DFT results

We ran r2SCAN, quasi-harmonic to first order on LiNb₄S₈ (R3m) and found that its average linear CTE at 300 K (r2SCAN) is 15.4 ×10⁻⁶ K⁻¹, its mean linear CTE (300–1000 K, r2SCAN) is 16.7 ×10⁻⁶ K⁻¹ and its Grüneisen γ (300 K, r²SCAN) is 0.70.